Computed values

With PET-MAD-S 1.6 (machine-learned potential), we obtain for a neutral Zr vacancy (V_{Zr}) in Mg₃Zr₂Ga₃ (Pmmm) (32-atom supercell, referenced to the pure elements) a formation energy of 1.99 eV.
Calculations on neutral interstitial N (Nᵢ) in Ni₂AgAl₃ (P4/mmm) (24-atom supercell, referenced to the pure elements) with MACE-MPA-0 (machine-learned potential) yield a formation energy of 0.31 eV.
Calculations on a neutral Cs vacancy (V_{Cs}) in Cs₂TlTiCl₆ (R3̄) (30-atom supercell, referenced to the pure elements) with DFT-HSE06 (remark: doubtful: it includes the strain energy of another functional's geometry) yield a formation energy of 3.83 eV.
Calculations on a neutral Ga antisite on the Bi site (Ga_{Bi}) in Ca₂GaBi₄ (I4/mmm) (28-atom supercell, referenced to the pure elements) with PET-MAD-S 1.6 (machine-learned potential) yield a formation energy of 0.59 eV.
Calculations on a neutral Pt-on-Ag antisite (next to 4 Ag and 8 Pt) in Pt5Ag3 (Cmmm) (32-atom cell, Pt-rich) with DFT-HSE06 (remark: doubtful: it includes the strain energy of another functional's geometry) yield a formation energy of 0.01 eV.
With DFT-PBEsol, we obtain for a neutral H interstitial in Sr4Zn3Si (Pmm2) (32-atom cell, from the pure elements) a formation energy of -0.59 eV.
Calculations on a neutral Sb vacancy (V_{Sb}) in Ba₅Ga₂Sb (Fmmm) (32-atom supercell, referenced to the pure elements) with PET-MAD-S 1.6 (machine-learned potential) (remark: doubtful: it relaxed to a cell whose proportions differ from the given one's by over 8%) yield a formation energy of 3.91 eV.
Calculations on a neutral Rh vacancy (site 1 of 2) in IrRh4Al5 (P4/mmm) (40-atom cell, from the pure elements) with r2SCAN+SOC yield a formation energy of 2.32 eV.
Calculations on a neutral In antisite on the Cu site (In_{Cu}) in CuIn₂ (I4₁/acd) (in the copper-rich limit, using a cell of 24 atoms) with PET-OMat-S (machine-learned potential) yield a formation energy of 0.80 eV.
With PET-OMat-S (machine-learned potential), we obtain for a neutral Cr vacancy (V_{Cr}) in AuInCr₄S₈ (F4̄3m) (28-atom supercell, referenced to the pure elements) a formation energy of 3.30 eV.
With DFT-r2SCAN, we obtain for a neutral Y vacancy (14-fold site) in Y8Ru (P-62m) (27-atom cell, Y-rich) a formation energy of 2.56 eV.
With DFT-r2SCAN, we obtain for a neutral P vacancy (site 1 of 4) in Ga3Al3P4As2 (P3m1) (48-atom cell, from the pure elements) a formation energy of 3.61 eV.
With DFT-PBEsol, we obtain for the neutral Y self-interstitial (Yᵢ) in CaYSc₂Se₄ (P2/m) (32-atom supercell, referenced to the pure elements) (remark: doubtful: the cell, or its vacuum, may be too small for this result) a formation energy of 3.91 eV.
With DFT-PBEsol, we obtain for a neutral Sc antisite on the In site (Sc_{In}) in Sc₄In₂O (I4/mmm) (35-atom supercell, referenced to the pure elements) a formation energy of 2.57 eV.
Calculations on a neutral As antisite on the Al site (As_{Al}) (site 3 of 6) in InAl₆P₄As₃ (R3m) (42-atom supercell, referenced to the pure elements) with DFT-PBEsol (remark: doubtful: it relaxed to a cell whose proportions differ from the given one's by over 8%) yield a formation energy of 2.37 eV.
With DFT-PBEsol, we obtain for a neutral Sb vacancy in Pd6AuSb2 (C2/m) (36-atom cell, from the pure elements) a formation energy of 2.40 eV.
Calculations on neutral interstitial Li (Liᵢ) in ordered Sn₀.₁Si₀.₄Ge₀.₅ (R3m) (30-atom supercell, referenced to the pure elements) with DFT-r2SCAN yield a formation energy of 0.27 eV.
Calculations on a neutral Ge vacancy (next to 3 C) in Ge3Si5C6 (Cm) (42-atom cell, from the pure elements) with DFT-PBEsol yield a formation energy of 2.34 eV.
Calculations on a neutral Cd vacancy (V_{Cd}) in Rb₂Cd₂SSe₂ (C2/m) (28-atom supercell, referenced to the pure elements) with DFT (LDA) (remark: doubtful: it includes the strain energy of another functional's geometry) yield a formation energy of 3.28 eV.
Calculations on the neutral Te self-interstitial (Teᵢ) in Sc₃Sb₂Te (P6₃/mmc) (48-atom supercell, referenced to the pure elements) with DFT-r2SCAN yield a formation energy of 4.07 eV.
Calculations on a neutral Sr antisite on the Y site (Sr_{Y}) (site 1 of 3) in SrY₃Zn₄ (P4/mmm) (32-atom supercell, referenced to the pure elements) with SevenNet-l3i5 (machine-learned potential) yield a formation energy of 0.53 eV.
Calculations on a neutral Ge vacancy (V_{Ge}) (site 4 of 11) in ordered Sn₀.₀₆₂₅Ge₀.₉₃₇₅ (Amm2) (in the tin-rich limit, using a cell of 32 atoms) with DFT-PBEsol (remark: doubtful) yield a formation energy of 2.19 eV.
With MS-B86bl, we obtain for a neutral Ti vacancy (V_{Ti}) (next to 4 Mo and 10 Ti) in Ti₄Mo (P1̄) (in the titanium-rich limit, using a cell of 30 atoms) (remark: doubtful: it includes the strain energy of another functional's geometry) a formation energy of 0.53 eV.
With MS0, we obtain for a neutral Pd-on-Hf antisite in HfFePdAl (I-4m2) (32-atom cell, from the pure elements) (remark: doubtful: it includes the strain energy of another functional's geometry) a formation energy of 0.99 eV.
Calculations on a neutral La vacancy (V_{La}) in LaRu₂Sb₂ (P4/nmm) (30-atom supercell, referenced to the pure elements) with optB88-vdW (remark: doubtful: it includes the strain energy of another functional's geometry) yield a formation energy of 4.32 eV.
With DFT-r2SCAN, we obtain for a neutral Se vacancy (V_{Se}) (next to 3 Bi) in BiGaSe₃ (P1̄) (30-atom supercell, referenced to the pure elements) (remark: doubtful: it includes the strain energy of another functional's geometry) a formation energy of 1.36 eV.
With PET-OMat-S (machine-learned potential), we obtain for a neutral Ge vacancy (V_{Ge}) in EuAu₂Ge₂ (I4/mmm) (25-atom supercell, referenced to the pure elements) a formation energy of 0.76 eV.
With DFT-HSE06, we obtain for a neutral Sc vacancy (V_{Sc}) (site 1 of 3) in Sc₃InAl₄N₈ (Cm) (32-atom supercell, referenced to the pure elements) (remark: doubtful: it includes the strain energy of another functional's geometry) a formation energy of 10.34 eV.
Calculations on a neutral Ru vacancy (V_{Ru}) in Ti₃RuCu₂ (P4/mmm) (24-atom supercell, referenced to the pure elements) with DFT-HSE06 (remark: doubtful: it includes the strain energy of another functional's geometry) yield a formation energy of 3.37 eV.
With DFT-HSE06, we obtain for a neutral Ca antisite on the Pt site (Ca_{Pt}) (5-fold site) in Ca₂Pt₃CuAl₄ (P4̄m2) (30-atom supercell, referenced to the pure elements) (remark: doubtful: it includes the strain energy of another functional's geometry) a formation energy of 4.54 eV.
With r2SCAN+rVV10, we obtain for a neutral Pd antisite on the Nb site (Pd_{Nb}) in NbCr₂Pd₉ (P4/mmm) (48-atom supercell, referenced to the pure elements) (remark: doubtful: it includes the strain energy of another functional's geometry) a formation energy of 1.87 eV.
Calculations on a neutral W vacancy (V_{W}) in WCr₂PtN (P4/mmm) (40-atom supercell, referenced to the pure elements) with DFT-r2SCAN yield a formation energy of -0.02 eV.